Computed values

Calculations on the (Mg_{Al}–Zr_{Al}) defect complex in aluminum nitride (charge -1, spin 1/2, about Cs symmetry, nucleus: Al with 4 N at 1.84 to 1.90 Å, 3.25 Å from the atom with the most spin, mean of 2 alike) with DD-PBE0 on HSE06 geometries yield a ²⁷Al C_Q of 2.90 MHz and an atomic spin population (Voronoi partitioning) of 0.007 electrons.
Calculations on a Sc_{Al} center in corundum (alumina) (charge -1, spin 1/2, about C1 symmetry, nucleus: Al with 6 O at 1.84 to 2.00 Å, 2.85 Å from the atom with the most spin) with DD-PBE0 on HSE06 geometries yield a ²⁷Al C_Q of 2.46 MHz and an atomic spin population (Voronoi partitioning) of 0.002 electrons.